Computed values

Calculations on an H atom (neighbours Ga at 1.68 Å (which has 4 O), Zn at 1.99 Å (4 O); nearest O at 2.43 and 2.49 Å) at interstitial H (charge -1; as H on metal; nearest metals Ga at 1.7 Å, Zn at 2.0 Å, Zn at 2.4 Å, Zn at 2.8 Å and Zn at 3.2 Å) in amorphous mixed oxide of indium, gallium and zinc in the atomic proportions 2:1:3 with DFT (r2SCAN) (remark: such values missed their lab check, which had only other elements; a learned potential made the glass; usually not the lowest form at this charge) yield a ²H quadrupole coupling C_Q (eQV_zz/h) of 0.043 MHz and an electric field gradient asymmetry parameter of 0.25. Calculations on a free-standing (100) film of 6 cation layers cut from monoclinic (P21/c) HfO2 (with 1 HCl taken up on each face per 27 Å² cell) with PBEsol on r²SCAN+rVV10 geometries (remark: not checked against measurements; sensitive to the arrangement of H) yield an absolute vacuum-level difference between the two surfaces of 0.01 eV. With optB88-vdW//rev-vdW-DF2, we obtain for the O-transfer step from adsorbed CH₃C(O)CHCCH to the Mo(321) surface, CH₃C(O)CHCCH* → CH₃CCHCCH* + O* (remark: the same calculation in rev-vdW-DF2 missed its lab check) an energy barrier for the surface reaction from the adsorbed initial state of 0.40 eV. With r²SCAN with semicore states, we obtain for an O atom (bonded to 3 In and 1 Zn at 2.03 to 2.29 Å) in amorphous mixed oxide of indium, gallium and zinc in the atomic proportions 2:1:1 (quenched, defect-free, sample ID 2) (remark: such values missed their lab check; a learned potential made the glass) a C_Q (e²qQ/h) of ¹⁷O of 2.04 MHz. With ωB97M-V//ωB97X-D3(BJ), we obtain for the gas-phase dissociation SiH2BrI → SiH2I + Br (remark: not checked against measurements) a bond cleavage energy at 0 K of 3.84 eV. With B2GP-PLYP-D3(BJ)//ωB97X-D3(BJ), we obtain for gaseous Rh(EtCp)2 (name: bis(ethylcyclopentadienyl)rhodium) (remark: not checked against measurements; a ground state's spin is unsure) an adiabatic electron affinity (EA_a) of -0.01 eV and a vertical detachment energy of the anion of 0.77 eV. Calculations on the Si self-interstitial in beta-Si₃N₄ (space group P6₃/m) (charge -3, spin 1/2, about C3h symmetry, nucleus: N with 3 Si at 1.73 to 1.82 Å, 2.73 Å from the atom with the most spin, mean of 3 alike) with r²SCAN on HSE06 geometries (remark: in a test radical the isotropic part was over 25% off the all-electron value) yield an a_iso(¹⁴N) of -0.28 MHz and a nitrogen-14 anisotropic hyperfine parameter (A∥ − a)/2 of 0.25 MHz. With rev-vdW-DF2, we obtain for the reaction Ru(CH3C(O)CHC(CH2)O)(acac)* → Ru(acac)* + CH3C(O)CHC(CH2)O* on Ru(0001) (acac: acetylacetonate) (remark: this method puts whole depositions too far uphill) a reaction energy with each species adsorbed separately of 0.34 eV. With r²SCAN+rVV10, we obtain for zinc blende AlN with Er on 50% of the cation sites (stress-free, one quasi-random Al24Er24N48 cell) a mean net Bader charge of Al of 2.47 e, a mean net Bader charge of Er of 1.86 e and a mean net Bader charge of N of -2.17 e. With ωB97M-V/SMD//B3LYP-D4, we obtain for the aqueous cleavage of the Si-N bond of Si(OH)3-N(SiH3)2 (a cluster model of silicon nitride) by NH2OH (by its O) (explicit solvation by 3 further H2O, 1 mol dm⁻³ etchant, by an associative mechanism) (remark: this method missed its lab check; the change with temperature is unreliable; ωB97M-V's Si-N barriers are far below those from measured etch rates) a Gibbs free energy barrier at 80 °C (largest rise from the reactants or any preceding minimum) of 94.9 kJ mol⁻¹ and a decadic logarithm of the Eyring–Polanyi rate per bond in s⁻¹ at 80 °C with etchant at 1 mol dm⁻³ of -1.2. Calculations on the reaction Ge2H6(g) → GeH3* + GeH3* (dissociative adsorption; GeH3 goes to the Sn atom and GeH3 to the Ge atom) at the two atoms of one dimer (bare Ge and bare Sn) on Ge(001)-(2×1):H surface, apart from the reacting sites (periodic surface cell, 2.56 nm²) with r²SCAN+rVV10 (remark: this method missed its lab check on barriers; a lower path may exist; other bonds change too; the product isn't quite the equation's) yield an Ea,rev of 1.05 eV. Calculations on an O atom (bonded to 2 In and 1 Ga; 3.95 Å from the defect) at an O vacancy (charge 0; the missing O was bonded to 3 In and 1 Zn; nearest metals In at 1.7 Å, Zn at 2.0 Å, In at 2.5 Å, In at 2.9 Å and In at 2.9 Å) in a-InGaZnO₄ (low density, 5.53 g/cc) with DFT (r2SCAN) (remark: such values missed their lab check; a learned potential made the glass) yield a C_Q (e²qQ/h) of ¹⁷O of 4.98 MHz and an electric field gradient asymmetry parameter of 0.18. Calculations on one Ne atom in a-Si₄O₅N₂ (transition state, bottleneck of one cell, ring atoms: 6 Si, 3 N and 3 O, center to nearest atom of unperturbed glass: 2.05 Å, shortest contact: 2.38 Å for Ne–O) with r²SCAN+rVV10 (remark: a learned potential made the glass; the top is approximate, as no saddle converged) yield a Bader atomic charge Q(Ne) of -0.04 e, a largest single-atom displacement of the glass network of 0.38 angstrom and a deformation energy of the glass of 0.22 eV. Calculations on a K interstitial defect in diamond cubic Si (space group Fd3̄m) (defects of charge +1 at 1 × 10²⁰ cm⁻³, no scattering by free electrons or holes) with r²SCAN + T-matrix and Boltzmann transport (remark: this method missed its lab check on dopants that give free carriers) yield a κph at T = 200 K of 136 W/(m·K), a κph at T = 400 K of 67.2 W/(m·K) and a κph at T = 600 K of 46.4 W/(m·K). With B2GP-PLYP-D3(BJ)//ωB97X-D3(BJ), we obtain for Cu(PH₃) → Cu + PH₃ (gas phase) (remark: not checked against measurements) a bond cleavage energy at 0 K of 0.49 eV. Calculations on gas-phase silyl group transfer between ZrCl₄ and SiH₂Cl₂ producing Zr(SiHCl₂)Cl₃ and HCl with PW6B95-D3(BJ)//ωB97X-D3(BJ) (remark: not checked against measurements; the saddle lies below the separated products) yield an activation enthalpy at 298 K relative to the separated reactants on the singlet surface of 176.2 kJ mol⁻¹. With DFT (PBEsol), we obtain for a 5-atom Sn cluster on monolayer MoS2 (lowest form found, unreacted with the surface) (remark: the same calculation in r2SCAN+rVV10 missed its lab check) a −E_form per atom of the adsorbed cluster, relative to isolated adatoms (positive = stable) of 1.62 eV, an energy to remove one atom from the cluster as an isolated adatom of 2.24 eV and a fragmentation energy into adsorbed clusters of 3 and 2 atoms of 2.43 eV. Calculations on a free-standing 1.15 nm thick (111) film of Nb (space group Im3̄m) (12 ML thick) with DFT (r2SCAN) (remark: this method missed its lab check on elements' work functions; magnetic here, unlike the bulk, perhaps spuriously) yield a WF of 3.85 eV. With r²SCAN+rVV10, we obtain for Re on W's site in free-standing monolayer 2H-WTe2 (remark: such values missed their lab check) a (+1/0) thermodynamic transition level above the valence band edge of 0.61 eV, a (+1/0) thermodynamic transition level below the conduction band edge of 0.57 eV, an ε(+1/0) − E_vac of -4.27 eV, a (0/-1) thermodynamic transition level above the valence band edge of 1.21 eV, a (0/-1) thermodynamic transition level below the conduction band edge of -0.03 eV and an ε(0/-1) − E_vac of -3.67 eV. Calculations on a lone Ir adatom on TiN(111) with O filling all the sites that the next N layer would occupy with rev-vdW-DF2 (remark: the same calculation in r2SCAN+rVV10 missed its lab check on barriers; the adatom is metastable, as it's lower once it enters or rearranges the surface; it may sink or react before it hops; an idealized termination) yield an Ed (hopping, easiest direction) of 0.755 eV. With PBE0-D3(BJ)//ωB97X-D3(BJ), we obtain for the gas-phase oxidative addition RhCp(CO) + SiH2Cl2 → RhH(SiHCl2)Cp(CO) (remark: the same calculation in ωB97M-V missed its lab check on transition metals' reaction enthalpies) a ΔHr(T = 298 K) of -236.5 kJ mol⁻¹. With rev-vdW-DF2//r²SCAN+rVV10, we obtain for the etch step (*O)3GeF + HF(g) + H2O(g) → (*O)2GeF2 + *OH + H2O(g) (HF breaking the Ge-O back bond, with H2O as the proton's relay; Ge in place of the reacting Si atom) on α-cristobalite SiO₂(101) at a single-silanol coverage of 4.9 groups/nm² (supercell cross-section 1.63 nm²) (remark: r2SCAN+rVV10 missed its lab check on barriers; a barrierless path may exist; a higher saddle may lie on the way; a lower path may exist; the saddle covers only a later part of the step; the saddle covers only part of the step) a ΔE‡_rev (adsorbed products → TS) of 0.12 eV. With DD-r²SCAN, we obtain for an Ir interstitial defect in α-Al₂O₃ (space group R3̄c) (total magnetization (μB): 0 for q = +3, 1 for q = +2, metastable minimum for q = +2) (remark: the same atoms are lower as another defect; such barriers missed their lab check, and real ones can be far lower) a ΔEb for e⁻ capture (Marcus), initial charge state +3 of 0.86 eV, a ΔEb for hole capture, q = +2 (classical, from potential energy curves along the configuration coordinate) of 2.08 eV and a Marcus-theory energy barrier to hole capture, initial charge +2 of 1.62 eV. Calculations on germanium-doped o-HfO₂ (Pbcn), dopant content 25% of cation sites (fully relaxed, single Hf₂₄Ge₈O₆₄ SQS) with r²SCAN+rVV10 yield a volume/cation of 33.80 Å^3.